Calculated properties

HNEt2 adsorbed on Si(100)-(2×1), with one OH and one H on each dimer, and every OH on the same side of the row (coverage 0.85 per nm², intact) was studied in ωB97M-V//r²SCAN+rVV10 (remark: not checked against measurements), where its adsorption energy, defined as E(adsorbate/surface) − E(surface) − E(free adsorbate) equals -0.89 eV. Within DFT-PBEsol, anatase TiO2 with 1 Al for Ti and 1 Ta for Ti in 16 formula units (lowest arrangement found, stress-free, space group Pmm2, the ideal anatase cell's axes a ≤ b, single domain at 0 K and fixed strain) (remark: the same calculation in r2SCAN+rVV10 missed its lab check) is found to have a mean static relative permittivity of 44.6, a static dielectric constant along a of 52.4, a static permittivity ε$_{b}$ of 55.0 and a static ε$_{r}$ along c of 26.3. A surface Ru atom (bonded to H and 9 Ru, and to P of the adsorbate; 0.1 Å above the adsorbate-free surface's top heavy atom; one of 3 alike) beside reacted PH3 (split into P (on Ru) and 3 × H (on Ru)) on clean (0001) surface of ruthenium (surface coverage 0.99 nm⁻²) was studied in r²SCAN+rVV10 (remark: other products may be lower), where its Ru–H bond length equals 1.83 angstrom, its lower end of the Ru–Ru bond-length range equals 2.61 angstrom, its length of the longest ruthenium–ruthenium bond equals 2.84 angstrom and its Ru(surface)-P(adsorbate) bond distance equals 2.28 angstrom. Within ωB97X-D3(BJ), the transition state of the gas-phase reaction SiCl3(CH2CH2CH3) + Si(OSiH3)3 → SiCl2(CH2CH2CH3) + SiCl(OSiH3)3 (doublet path; second reactant: a molecular model of an E′ centre, which is a threefold Si with an unpaired electron; surface modeled: silica) is found to have a modulus of the imaginary frequency ω‡ of 115 cm⁻¹, a length of the additional Si–Si bond between the two reactants of 2.60 angstrom, a MBO(Si–Si) for the extra bond between the two reactants of 0.47, a Hirshfeld fragment charge (first reactant) of 0.05 e and an excess of spin-up over spin-down electrons on the first reactant's atoms of 0.71. A surface Al atom (bonded to 6 O; 3.6 Å below the surface's top heavy atom; one of 14 alike) of chlorinated α-Al2O3(0001), with 5.1 terminal Cl and 5.1 bridging OH per nm² was studied in HSE06 ΔSCF on r²SCAN+rVV10 geometries (remark: its lab check passed, but had no case like this; its calibration, in a metal, may not carry over), where its Al 2p3/2 core ionization energy (vacuum-level reference, calibrated using one measured peak) equals 81.03 eV. Zn at an interstitial site (Zn$_{i}$) in aluminum nitride (uncharged defects at 1E20/cm3, mean over crystal directions) was studied in HSE06 (partly with r²SCAN force constants) + T-matrix and Boltzmann transport (remark: the same calculation in r2SCAN missed its lab check), where its LTC at room temperature with the defect modelled as massless and altering only the interatomic force constants equals 162 W/m-K. gaseous nBuOH⁺ (doublet, rearranged, cation of: 1-butanol) was studied in ωB97X-D3(BJ), where its smallest C–H separation equals 1.096 angstrom, its shortest C-C distance equals 1.487 Å, its smallest C–O separation equals 1.518 angstrom and its smallest O–H separation equals 0.977 angstrom. Cu incorporated on the Ti sublattice (Cu$_{Ti}$) in rutile titania [P4$_{2}$/mnm, No. 136] (charge +2, spin 5/2, about C1 symmetry, nucleus: O with 3 Ti at 1.92 to 2.09 Å, 3.49 Å from the atom with the most spin, mean of 2 alike) was studied in hybrid DFT (HSE06) (remark: a lower, rearranged state exists), where its isotropic ¹⁷O HFCC equals -2.74 MHz, its ¹⁷O anisotropic hfi parameter (A∥ − a)/2 equals 1.19 MHz, its nuclear quadrupole coupling constant of ¹⁷O equals -1.84 MHz, its η$_{EFG}$ equals 0.86, its net unpaired spin inside the atomic Voronoi polyhedron equals 0.063 electrons and its spin-up minus spin-down s occupation in the atom's PAW sphere equals 0.002 electrons. Within DFT (r2SCAN), Mo impurity in tantalum hemicarbide [P$\bar{3}$m1, No. 164] (Δμ$_{i}$ ≤ 0 and vacancy E$_{f}$ ≥ 0 as the only bounds on the rich limits, no limits from other compounds) (remark: this method missed its lab check) is found to have an equilibrium E$_{a}$ for Ta-vacancy-assisted diffusion from the ground-state site, Ta-rich of 8.53 eV and an equilibrium E$_{a}$ for Ta-vacancy-assisted diffusion from the ground-state site, C-rich of 7.43 eV. Within B2GP-PLYP-D3(BJ)//ωB97X-D3(BJ), the gas-phase ion-pair formation e⁻ + MgO → Mg⁺ + O⁻ + e⁻ (remark: not checked against measurements) is found to have a thermochemical reaction threshold ΔE(0 K) of 8.40 eV. the reaction SiIOC(CH3)(CHC(CH3)(O))* → SiOC(CH3)(CHC(CH3)(O))* + I* on Co/Si-terminated CoSi(100) was studied in RPBE//rev-vdW-DF2 (remark: close to its periodic image, so may depend on the cell's size), where its reaction barrier measured from the adsorbed reactant equals 0.57 eV. The vacancy-F pair (Va$_{Si}$–F$_{O}$) in low quartz (silicon dioxide) (charge -3, atom: O with 1 Si at 1.54 Å, 1.8 Å from the defect) was studied in r²SCAN ΔSCF (remark: such values missed their lab check), where its screening contribution to the O 1s binding-energy shift with respect to the pristine crystal equals -0.58 eV. N on O's site near the interface of amorphous SiO2 on amorphous InGaZnO4 (model 2) (1.8 Å into the amorphous SiO2 from interface 1) was studied in TASK (remark: one site in one model; shallow levels aren't counted), where its equilibrium charge state for E$_{F}$ = E$_{VBM}$ of a-InGaZnO$_{4}$ equals 2 e and its stable charge state with the Fermi level at the conduction band minimum of a-InGaZnO$_{4}$ equals -1 e. The reaction aniline → NHPh* + H* (by N-H scission) on bare rhodium(111) (A = 0.99 nm² per cell) was studied in rev-vdW-DF2//r²SCAN+rVV10 (remark: not checked against measurements; its electronic state is in doubt; r2SCAN+rVV10's magnetism here may be an artefact), where its adsorbed-product state energy with respect to the isolated reactants (with annealing of the surface) equals -2.53 eV. A Ga atom (neighbours O at 1.83, 1.83, 1.99 and 2.21 Å; H at 1.60 Å; nearest metal Zn at 2.91 Å; 1.6 Å from the defect) at an O vacancy holding one H (charge -1; as H on metal; the missing O was bonded to 2 Ga and 1 Zn; nearest metals Ga at 1.7 Å, Zn at 1.8 Å, Ga at 2.5 Å, Zn at 3.1 Å and Zn at 3.3 Å) in amorphous Ga-Zn oxide (Ga:Zn = 1:5) was studied in HSE06 on r²SCAN geometries (remark: such values missed their lab check; a learned potential made the glass; metals trap two of the electrons, and in HSE06 such forms are almost never as stable as charge +1), where its gallium-71 quadrupolar coupling C_Q equals 22.8 MHz and its quadrupolar asymmetry equals 0.24. Au on Hf's site in monoclinic HfO2 [P21/c] (charge 0, spin 1/2, about C1 symmetry, nucleus: Au with 4 O at 1.94 to 2.01 Å, part of the defect, 3.01 Å from the atom with the most spin) was studied in r²SCAN on HSE06 geometries (remark: transition-metal guests' couplings missed their lab check; this charge is never the stable one), where its ¹⁹⁷Au Fermi contact term a$_{iso}$ equals 6.30 MHz and its ¹⁹⁷Au hyperfine anisotropy parameter (A$_{∥}$ − a$_{iso}$)/2 equals 0.62 MHz. Within HSE06 on r²SCAN geometries, an In atom (bonded to 6 O; 3.76 Å from the defect) at interstitial H (charge +1; as a hydroxyl; nearest metals Ga at 2.4 Å, Ga at 2.5 Å, Zn at 2.7 Å, Ga at 3.0 Å and Ga at 3.1 Å) in amorphous InGaZnO4 (remark: such values missed their lab check, which had only other elements; a learned potential made the glass) is found to have a quadrupole coupling constant C_Q of ¹¹⁵In of 295 MHz. Within r²SCAN+rVV10, the reaction [C2F3O2]* + HfCp(NMe2)3 → NMe2* + [C2F3O2]Hf(C5H5)(NMe2)2 (HfCp(NMe2)3 = (cyclopentadienyl)tris(dimethylamido)hafnium) at a full inhibitor layer of CF3COOH (bound by CF3COOH + NH2* → C2O2F3* + NH3; 3.4 per nm²), less one molecule per cell, on a-Si$_{3}$N$_{4}$ with 4.3 NH$_{2}$/nm² and 4.3 NH/nm² (A = 1.16 nm² per cell) (remark: not checked against measurements; a higher saddle may lie on the way; an unconfirmed saddle; its edge-sharing tetrahedra may be unusually reactive; one patch of a glass that a learned potential made; the slab has a lower form) is found to have a transition-state energy relative to the separated reactants of 2.20 eV and a ΔE‡ (from the adsorbed state) of 3.23 eV. the intermediate in the aqueous cleavage of the Si-N bond of Si(NHSiH3)3-NH2 (a cluster model of silicon nitride) by acid hydrolysis with H3O⁺ (3 further explicit waters, etchant at 1 mol/L, associative path; at this point: adduct) was studied in ωB97M-V/SMD//B3LYP-D4, where its Si-N Wiberg bond order (bond to the leaving group) equals 0.44, its IAO partial charge of the central Si equals 1.71 e, its leaving-nitrogen IAO charge equals -0.76 e and its Si-O WBO (newly formed bond) equals 0.38. Within r²SCAN-D4//ωB97X-D3(BJ), the gas-phase dissociative ionization e⁻ + Ru(allyl)I(CO)3 → RuI(CO)3⁺ + allyl + 2 e⁻ (remark: not checked against measurements) is found to have a thermochemical reaction threshold ΔE(0 K) of 10.15 eV. Within harmonic transition-state theory on optB88-vdW//rev-vdW-DF2, the reaction C2H5* + O* → C2H4* + OH* on Co(0001) (remark: the same calculation in rev-vdW-DF2 missed its lab check on barriers) is found to have a log10 k$_{fwd}$ (s⁻¹ per site, unit coverages) at 200 °C of 3.7, a log10 k$_{fwd}$ (s⁻¹ per site, unit coverages) at 300 °C of 5.3, a log10 k$_{fwd}$ (s⁻¹ per site, unit coverages) at 400 °C of 6.5 and a log10 of the reverse rate constant in s⁻¹ at 300 °C, per site at unit coverages of 5.0. DB_Si (back-bonded to 1 Ge + 1 O + 1 Si) in the near-interface region of SiO$_{2}$/Si$_{0.5}$Ge$_{0.5}$(001) with Si$_{0.5}$Ge$_{0.5}$ strained in plane to Si (0.7 Å into the Si0.5Ge0.5 from interface 2, total charge 0, reaction: Si• + H2 → Si-H + H) was studied in HISS + transition-state theory with a kT/h prefactor (remark: one path at one site in one model; the released atom ends up bonded, not free; the same calculation in HSE06 missed its lab check), where its log₁₀ of the forward reaction rate (s⁻¹) including zero-point energy at 125 °C equals 6.8, its log₁₀ of the forward reaction rate (s⁻¹) including zero-point energy at 400 °C equals 9.5, its log10 of the ZPE-corrected reverse rate constant in s⁻¹ at 125 °C equals 5.6 and its log10 of the ZPE-corrected reverse rate constant in s⁻¹ at 400 °C equals 8.8. Within r²SCAN+rVV10, the band of the O-H stretch of OH bonded to Ge (4 modes per cell) at the reacting site before the step O-H* + HfCl4 → O-HfCl3* + HCl on OH/H-terminated Ge(100)-(2×1) (one of each per dimer, all OH on the same side of the dimer row) (in-plane cell area of 1.3 nm²) is found to have a position of the band's lowest-lying mode in the harmonic approximation of 3753 cm⁻¹ and a harmonic wave number of the uppermost mode in the band of 3762 cm⁻¹. Within rev-vdW-DF2, the reaction Ir(EtCp)* → Ir(cyclo[C(CHCH3)CHCHCHCH])* + H* on Ir(111) (remark: this method puts whole depositions too far uphill) is found to have a ΔE$_{r}$ (each adsorbed species calculated separately) of 0.16 eV.